With r²SCAN, we obtain for a Ga atom (with a share of the trapped electrons; neighbours O at 1.93, 1.94 and 2.05 Å; nearest metal Zn at 2.70 Å; 1.95 Å from the defect) at an O vacancy holding one H (charge -1; as H on metal; the missing O was bonded to 1 In, 2 Ga and 1 Zn; nearest metals Ga at 2.0 Å, Zn at 2.0 Å, Ga at 2.2 Å, In at 2.4 Å and Zn at 3.3 Å) in amorphous InGaZnO4 (a-InGaZnO4) (remark: a learned potential made the glass; it may ionize in a larger cell; metals trap two of the electrons, and in HSE06 such forms are almost never as stable as charge +1) a sphere-projected s population difference for the same atom (defective minus defect-free) of 0.19.